DFT results

compound; space group; case; theory; result
Zr₄TaN₄; I4/m, No. 87; -; PBEsol; lowest optical phonon frequency at Γ (imaginary shown as negative) 152.3 cm⁻¹
InGa3BP5; R3m; Al substituting for In, 1 in 7; HSE06; "calculated widest DOS gap near the Fermi level E_F 1.054 eV; calculated HOMO-LUMO gap 1.054 eV"